Simulation summary

compound & case & method & remark & result \\
\hline
reaction Hf(N(CH3)2)(NH3)(Cp)* → Hf(N(CH3)2)(NH2)(Cp)* + H* on Hf/N-terminated HfN(100) & - & rev-vdW-DF2 & this method missed its lab check; the barrier may be too low, as DFT didn't follow the whole path & activation barrier from the adsorbed reactant 0.53 eV \\
adsorbed CH3CH2C → adsorbed CH3CHC + adsorbed H on η2-CuAl(001) with Al/Cu termination, lattice axes labelled so that b < c < a & - & optB88-vdW//rev-vdW-DF2 & the same calculation in rev-vdW-DF2 missed its lab check & activation barrier from the adsorbed reactant 1.11 eV \\
CH3OH* dissociating to CH3O* + H* on Rh(111) at 2.5 Me-amd/nm² & 1.57 nm² cell, Me-amd: N,N'-dimethylacetamidinate & RPBE//rev-vdW-DF2 & - & activation barrier from the adsorbed reactant 1.19 eV; reverse activation barrier from the separately adsorbed products 0.77 eV \\
H loss from SiH3Cl* to give SiH2Cl* and H* on the Si-terminated (111) facet of NiSi2 already carrying 15.6 Si adatoms per nm² & 1.15 nm² cell & rev-vdW-DF2 & this method missed its lab check on clean surfaces' barriers & activation barrier from the adsorbed reactant 0.76 eV; energy of the transition state relative to the gas-phase reactant 0.50 eV; energy of the transition state less that on the clean surface, both relative to the gas 0.27 eV \\